Computed values

With r²SCAN, we obtain for SmCoGa4 in Cmcm a ρλ along the worst axis of 38.6 ×10⁻¹⁶ Ω m².